Computed values

Mn3NaO6 (Cmcm), metal: Na, role: cathode, start: crystal; DFT-r2SCAN (remark: the crystal is unstable); average voltage vs. Na down to 1.5 V 2.17 V